Computed values

## hydroxylated wz-ZnO(0001) (5.6 μ-OH nm⁻²), surface Zn atom (bonded to 4 O, and to Cl of the adsorbate; 1.1 Å below the adsorbate-free surface's top heavy atom) beside intact adsorbed HfCl4, at a coverage of 0.92/nm²
r2SCAN on r2SCAN+rVV10 geometries results
remark: the slab has an unscreened polarization field; a bond of the surface opens
net Bader charge of the zinc atom in the ground state: 1.30 e
q_Bader(Zn) with the core hole (hole charge included): 1.87 e

## quartz (SiO2) in #154, complex formed by a Cu interstitial and Zr at the Si position (Cu_i–Zr_Si), charge-state-specific ground-state geometry
DD-r2SCAN results
remark: not checked against measurements
relaxation volume for q = +1, EF at the VBM: 29.0 Å^3
charge-state +1 relaxation volume, Fermi level pinned to the conduction band edge: 49.6 Å^3
∂E^f/∂ε_biax, (001) plane, tensile ε > 0, q = +1, EF = VBM: -134 meV/%
strain derivative of the defect formation energy for uniaxial stress along [100] (tensile strain positive), charge state +1, EF at the VBM, minimum over defect orientations: -93 meV/%
max ∂E_form/∂ε for [100] uniaxial stress, tension positive, maximum taken over orientations, charge state q = +1, εF = VBM: 13 meV/%

## Ge4SeS3 in P-1, I on S's site, an ordered alloy, on the 2i site with 3 Ge neighbours at a mean 2.43 Å
DD-RSH-CAM results
remark: a less sure level; may be too deep; this method missed its lab check
charge-state transition level (0/+) referenced to the VBM: 1.34 eV
charge-state transition level (0/+) under the CBM: 0.23 eV

## unbroken Al-O bond near the interface between amorphous Al2O3 and SnO(001), 0.4 Å into the amorphous Al2O3 from interface 1, total charge 0, reaction: Al-O + H2O → Al-OH + H-O
HISS + transition-state theory with a kT/h prefactor results
remark: one path at one site in one model; may include a change elsewhere in the stack; not checked against measurements
log10(kf/s⁻¹) with zero-point energy correction at 125 °C: 9.6
log10(kf/s⁻¹) with zero-point energy correction at 400 °C: 11.2
log10 kr (s⁻¹, ZPE-corrected, T = 125 °C): -3.9
log10 kr (s⁻¹, ZPE-corrected, T = 400 °C): 3.2

## cubic titanium nitride TiN in #225, (100) cleavage through a layer of substitutional Si on N sites, 2.79 Si/nm² (1 per 4 in-plane primitive cells), charge-neutral cell, cleaved between planes 2.12 Å apart, Ti and N in the outermost layer of both faces
PBEsol on rescaled r2SCAN geometries results
remark: not checked against measurements
rigid ΔW_sep per Si atom (doped minus pure crystal): -1.20 eV
σ_max of the rigid traction–separation curve (estimated at the r²SCAN peak position): 28.1 GPa
relative change in cohesive strength vs. the pure crystal (estimated at the r2SCAN peak-stress separation): -16.3 %

## the reaction Ru(MeCp)2* → Ru(cyclo[C(CH2)CHCHCHCH])(MeCp)* + H* on Ru(0001) precovered with 7.5 NH per nm², 1.59 nm² cell
RPBE//rev-vdW-DF2 results
remark: the layer has a lower arrangement that the search missed; it binds differently on the clean surface
change in apparent activation energy relative to the clean surface, both measured from the gas phase: 1.19 eV

## cubic Y2O3 in #206, complex formed by N at the O position and Ca at the Y position (N_O–Ca_Y), charge -1, spin 1/2, on the Y site with 6 O at a mean 2.28 Å, about C1 symmetry, nucleus: O with 3 Y at 2.23 to 2.29 Å and 1 Ca at 2.31 Å, 3.03 Å from the atom with the most spin
DD-PBE0 on HSE06 geometries results
¹⁷O hyperfine coupling (Axx + Ayy + Azz)/3: -4.22 MHz
¹⁷O anisotropic HFCC A_aniso (A∥ = A_iso + 2A_aniso): -2.73 MHz
nuclear quadrupole coupling constant of ¹⁷O: -0.41 MHz
spin density integrated over the atom's Voronoi cell: 0.015 electrons

## tantalum substituted for tungsten at the (103)[010] symmetrical tilt grain boundary in C11b-structured WSi2, W substitutional site, 2.0 Å off the boundary plane, 1 solute/1.00 nm²
r2SCAN results
remark: not checked against measurements
segregation energy E_seg (zero: solute substituting in bulk WSi2, negative: bound): -0.10 eV

## bare Pt(111) slab, C atom (in C9H15Pt; bonded to 3 C and Pt) of the adsorbed product of the step Pt(MeCp)Me3 → C9H15Pt* + H* (Pt(MeCp)Me3 dissociates at a C-H bond of the ring's methyl), at a coverage of 0.94/nm²
PBEsol ΔSCF on r2SCAN+rVV10 geometries results
remark: not checked against measurements; the program warned about the relaxation's electronic state; the product may have lower forms
core-level C 1s binding-energy shift (relative to C bonded to 3 C and Pt in gaseous Pt(MeCp)Me3, after adding the adsorbate-free surface's work function): -0.12 eV

## fcc Cu Σ5(210)[001] symmetric tilt grain boundary with substitutional Ti, 1 Ti atom per 0.14 nm² of GB, loaded normal to the GB at 0 K, lateral dimensions fixed, 30-site bicrystal, minimum width 3.6 Å, GB spacing 12 Å, strain relative to the clean bicrystal length, tension positive
r2SCAN results
normal stress under 18% tensile strain: 18.2 GPa
normal stress under 19.5% tensile strain: 18.6 GPa
normal stress under 20.25% tensile strain: 18.6 GPa

## gaseous CoCp(CO)(CNMe), name: carbonyl(cyclopentadienyl)(methyl isocyanide)cobalt
ωB97M-V//ωB97X-D3(BJ) results
energy of the relaxed cation relative to the cation at the neutral geometry: -0.40 eV

## SiH3SiH2SiH2 adsorbed on the CO-precovered Si-terminated CoSi2(111) surface (3.6 CO/nm²), slab area 1.12 × 10⁻¹⁴ cm² per cell
r2SCAN+rVV10//rev-vdW-DF2 results
remark: the same calculation in rev-vdW-DF2 missed its lab check on clean surfaces; a pose with a barely broken bond is lower; an adsorbed state may be short-lived
ΔΔE_ads vs. clean surface (positive = weaker binding): 0.15 eV

## amorphous In-Zn-O with In:Zn = 1:5, In atom (with a share of the trapped electrons; neighbours O at 2.14, 2.20, 2.33, 2.37 and 2.43 Å; nearest metal Zn at 2.90 Å; 1.94 Å from the defect) at an O vacancy (charge 0; the missing O was bonded to 2 In and 2 Zn; nearest metals Zn at 1.7 Å, In at 1.9 Å, In at 2.3 Å, Zn at 2.3 Å and Zn at 2.9 Å)
LAK on r2SCAN geometries results
remark: such values missed their lab check, which had only other elements; a learned potential made the glass; it may ionize in a larger cell
indium-115 quadrupolar coupling C_Q: 127 MHz
asymmetry ηQ of the quadrupole coupling tensor: 0.13

## the reaction CCCC(CF)O* → CCCC(C)O* + F* on Al/Cu-terminated η2-CuAl(001) (axes b < c < a)
r2SCAN+rVV10//rev-vdW-DF2 results
remark: not checked against measurements; the surface itself rearranges
reaction energy with each species adsorbed separately: -2.30 eV

## InAs (F-43m) at 6.25% Sb occupancy of the As site (1.1×10²¹ Sb atoms per cm³), periodically repeated neutral impurity, at the pure host's r2SCAN+rVV10 lattice constants, SOC not included
TASK on r2SCAN geometries results
remark: not checked against measurements
energy shift of the top of the valence band on doping, with the cores of the host atoms lined up: 0.071 eV
band-unfolding weight of the VBM state: 97 %
fraction of the valence band edge state on antimony: 10 %
ΔEC on doping (host-core aligned): 0.091 eV
spectral weight PKm(k) of the conduction band edge state: 98 %
Sb contribution to the conduction band minimum: 2.7 %

## rutile GeO2 in P42/mnm, Zn on Ge's site, charge +1, spin 3/2, about C2h symmetry
PBEsol on HSE06 geometries results
remark: another electronic state than HSE06's; not a gapped ground state in this method
net unpaired spin on all germanium atoms combined: -0.06 electrons
net unpaired spin on all oxygen atoms combined: 2.86 electrons
net unpaired spin on all zinc atoms combined: 0.20 electrons

## β-Ga2O3, complex formed by C at the O position and Be at the Ga position (C_O–Be_Ga), charge +1, at a 4-fold site of Ga, 4-fold site of Ga and a 3-fold site of O, C1 symmetry, local vibrational mode: the 3rd highest of 3, shared by the defect's Be and C
PBEsol at r2SCAN's lattice results
remark: its lab check passed, but had no case like this
harmonic vibrational frequency: 995 cm⁻¹

## Si3Ge (P-4m2) doped with lead to 3.8×10²⁰ cm⁻³ (3.12% of the germanium sites), ordered alloy, periodic dopants in charge state q = 0, undoped lattice parameters from r2SCAN, w/o SOC
LAK on r2SCAN geometries results
remark: not checked against measurements
energy shift of the top of the valence band on doping, with the cores of the host atoms lined up: 0.039 eV
band-unfolding weight of the VBM state: 96 %
fraction of the valence band edge state on lead: 3.1 %
ΔEC on doping (host-core aligned): -0.026 eV
spectral weight PKm(k) of the conduction band edge state: 98 %
Pb contribution to the conduction band minimum: 2.6 %

## monoclinic HfO2, complex formed by a H interstitial and In at the Hf position (H_i–In_Hf), charge-state-specific ground-state geometry
DD-r2SCAN results
remark: the pair may not be bound; not checked against measurements
lowest diagonal component of the elastic dipole tensor in its principal axes, for charge state -2 and a Fermi level at the valence band edge (positive if it swells the crystal): 2.4 eV
median eigenvalue of Pij for q = -2 and EF = Ev (positive = lattice expansion): 8.4 eV
highest elastic dipole principal value for the defect with charge -2, Fermi level at the top of the valence band (expansion positive): 18.7 eV

## W interstitial in a-Ta2N, starting positions at the largest voids, after relaxation, mean over sites
PBEsol on r2SCAN geometries results
remark: not checked against measurements; a learned potential made the glass; the glass settled further at some sites; an estimate, as the glass settled further at some sites
insertion energy relative to bulk W: 0.45 eV

## β-Si3N4 in #176, complex formed by a Si antisite on the N site and Al at the Si position (Si_N–Al_Si), N site type: 3 × Si at mean 1.73 Å, spin polarization 1 μB at q = +3 and 0 μB at q = +2, metastable minimum used for q = +3
HSE06 results
remark: it has rearranged away from the named sites; one charge is never the lowest (negative U); such values missed their lab check
energy released on relaxing charge state +3 from the equilibrium geometry of charge state +2 to its own: 0.82 eV
dimensionless Huang–Rhys coupling constant S for the defect relaxing in charge state +3 from its charge +2 geometry: 14
effective vibrational energy ħΩ of the charge +3 state along the +3/+2 configuration coordinate: 50 meV
energy released on relaxing charge state +2 from the equilibrium geometry of charge state +3 to its own: 0.94 eV
dimensionless Huang–Rhys coupling constant S for the defect relaxing in charge state +2 from its charge +3 geometry: 15
effective vibrational energy ħΩ of the charge +2 state along the +3/+2 configuration coordinate: 56 meV

## amorphous Ga-Zn-O with Ga:Zn = 1:1, O atom (bonded to 2 Ga and 1 Zn; 4.00 Å from the defect) at interstitial H (charge -1; as H on metal; nearest metals Ga at 1.5 Å, Zn at 2.1 Å, Ga at 2.7 Å, Zn at 2.9 Å and Ga at 3.1 Å)
r2SCAN results
remark: not checked against measurements; a learned potential made the glass; usually not the lowest form at this charge; includes a lasting rearrangement of the glass; without the cell's charged background, about 0.2 eV higher per unit of positive charge; with the core hole its sign may differ
initial-state oxygen 1s core-electron binding energy minus its mean value in the film without defects: 0.41 eV
initial-state contribution to the O 1s binding energy shift, referenced to the same atom with no defect present: -0.03 eV

## amorphous Ga-Zn-O with Ga:Zn = 1:2, O atom (bonded to 1 Ga and 2 Zn at 1.84 to 1.94 Å) (the higher in coupling of 2 such), defect-free quenched configuration #5
LAK on r2SCAN geometries results
remark: such values missed their lab check; a learned potential made the glass
¹⁷O quadrupolar coupling constant C_Q: 5.09 MHz

## reaction Ru(chd)(CO)2* → Ru(chd)(CO)* + CO* on Al/Ru-terminated RuAl(110), chd: 1,3-cyclohexadiene
RPBE//rev-vdW-DF2 results
remark: no saddle was found on the path
activation energy along the proposed path, from the adsorbed reactant: 0.18 eV